Calculated properties

Formula	Space group	System	expt.	Method	Result
Cd3B2Sn3C2	#187	+0.8% biaxial strain parallel to (0001)	-	SevenNet-l3i5 (machine-learned potential)	energy relative to the unstrained cell 1.073 meV/atom; mean in-plane stress, positive in tension 1.165 GPa
Mg2SnSiN4	#5	-	-	MACE-MPA-0+D3(BJ) (machine-learned potential)	volume 12.3 Å³ per atom
tantalum niobium carbide Ta3NbC4	#25	-	-	PET-OMat-S (machine-learned potential)	lowest optical phonon at the zone centre (negative if imaginary) 86.61 cm⁻¹
Cd4SSe3	Pmmm	-	-	DFT (r2SCAN)	energy of formation -0.67 eV per atom
AlP	P-6m2	-	-	DFT (r2SCAN)	density of states within about 0.2 eV of the Fermi level 0.270 states/eV per atom; mean Fermi velocity 12.35 10⁵ m/s; shear modulus (Hill average) 32.79 GPa; Young's modulus (Hill average) 88.28 GPa; energy relative to the zinc blende structure 615.5 meV/atom; Poisson's ratio (Hill average) 0.346
indium sodium oxide In3Na5O4	#25	-0.5% uniaxial strain parallel to [010]	-	MACE-MPA-0 (machine-learned potential)	volume 18.2 Å³ per atom
hafnium niobium vanadium oxide HfNbV2O8	#12	spin-polarized, FM	-	MS2	calculated band gap 0.00 eV
yttrium scandium gallium nitride YSc2Ga3N6	#5	-	-	DFT (PBEsol)	density 5.972 g/cm³; mean distance to the nearest neighbour 2.125 Å; lattice constant a 5.516 Å; lattice constant b 9.290 Å; lattice constant c 5.489 Å; β of the conventional cell 111.1 °
In2GaSb2As	#44	-	-	DFT (PBEsol)	volume 30.4 Å³ per atom
ThBi2	P4/nmm	-	-	PET-OMat-S (machine-learned potential)	bulk modulus 62 GPa
NiCo2SiGe	P-6m2	-	-	DFT (PBE)	volume 12.4 Å³ per atom
awaruite (Ni3Fe)	-	-1.5% biaxial strain parallel to (001)	unstrained Ni3Fe (Cu3Au type, Pm-3m): ordered moment = 2.97 μB (for Fe, ordered, neutron diffraction)	DFT (LDA)	density of states at the Fermi level 0.790 states/eV per atom; mean Fermi velocity 2.979 10⁵ m/s; spin polarisation near the Fermi level -61.14 %; largest spin moment on one atom 2.807 μB